hexagonal Ti2NiAs2 in P6_3/mmc by r2SCAN => mean Bader basin volume (Ti) 10.5 Å³, mean Bader basin volume (Ni) 12.5 Å³, mean Bader basin volume (As) 21.6 Å³
K3CuO2 in P41212 by r²SCAN shifted to the HSE06 gap => onset of direct absorption at 1 per μm 3.86 eV, calculated onset above band gap 0.60 eV, onset of direct absorption at 10 per μm 4.44 eV, direct absorption at 589 nm 0.00 per μm, efficiency of an ideal solar cell 0.5 μm thick by direct absorption 0.6 %
CaCoGa2 in R-3m by r2SCAN => reflectance (450 nm) 51 %, reflectance (550 nm) 59 %, reflectance (633 nm) 63 %, reflectance (650 nm) 63 %
Rb3ZnBr6 in Cmc21 by r²SCAN+rVV10 => mean Bader basin volume (Rb) 29.2 Å³, mean Bader basin volume (Zn) 13.2 Å³, mean Bader basin volume (Br) 42.1 Å³